Calculated properties

| Formula | Space group | System | Functional | E_strained − E_unstrained [meV/atom] | Mean in-plane stress σ_∥ (positive = tensile) [GPa] |
|---|---|---|---|---|---|
| rhombohedral Zn₂HfSnO₆ | R3 | (112̄0)-plane biaxial strain: -2.4% | SevenNet-0 (machine-learned potential) | 11.32 | -6.555 |